Simulation summary

We ran rev-vdW-DF2 on r2SCAN+rVV10 geometries on one triplet O2 molecule in densified non-crystalline SiO$_2$ (at one cell's bottleneck, in a ring of 8 Si and 8 O atoms, centred 1.65 Å from the nearest atom of the undisturbed glass, closest contact O to O 2.43 Å) (remark: not checked against measurements; the glass is a bond-switching model; the search can miss sites where the gas takes an electron or reacts) and found that its percolation barrier for permeation through the glass, measured from the free gas is 1.61 eV and its energy barrier for diffusion along the easiest path through the glass (highest point minus lowest-energy site) is 1.74 eV.
We ran r2SCAN on r2SCAN+rVV10 geometries on one N2 molecule in carbon-doped oxide (SiCOH) with two CH3 for every three Si (amorphous Si$_{27}$C$_{18}$O$_{45}$H$_{54}$ model) (remark: not checked against measurements; the glass is a bond-switching model; in some cells the top is approximate, as no saddle converged, or the gas only turns or shifts at the saddle, or what the saddle joins is unconfirmed, or one of the path's saddles is unconfirmed, so the barrier may be too low) and found that its median E$_a$ for permeation (highest transition state on the easiest route through the glass vs. the free gas, n = 5 cells) is 0.36 eV and its median E$_a$ for diffusion (highest transition state on the easiest route through the glass vs. the most stable site, n = 5 cells) is 0.38 eV.
We ran PBE0-D3(BJ) on r2SCAN+rVV10 geometries on one CH4 molecule in borophosphosilicate glass with three B and two P to 14 Si (modelled as Si28B6P4O75) (at one cell's bottleneck, centred 2.88 Å from the nearest atom of the undisturbed glass, closest contact H to O 2.45 Å) (remark: not checked against measurements; the glass is a bond-switching model; bonds of the glass change; the gas only turns or shifts at the saddle; counted from a lower form of the glass) and found that its percolation barrier for permeation through the glass, measured from the free gas is 1.04 eV and its energy barrier for diffusion along the easiest path through the glass (highest point minus lowest-energy site) is 1.31 eV.
When one Kr atom in OSG (SiCOH) with a Si-CH$_2$-Si to Si-O-Si ratio of 1:3 (Si$_{32}$C$_{16}$O$_{48}$H$_{32}$ cell) (at one cell's bottleneck, in a ring of 8 Si, 3 C and 5 O atoms, centred 1.83 Å from the nearest atom of the undisturbed glass, closest contact Kr to H 2.37 Å) is calculated with r2SCAN+rVV10 (remark: not checked against measurements; the glass is a bond-switching model), the percolation barrier for permeation through the glass, measured from the free gas is 0.89 eV, the energy barrier for diffusion along the easiest path through the glass (highest point minus lowest-energy site) is 1.15 eV and the ZPE correction to the permeation barrier is 0.02 eV.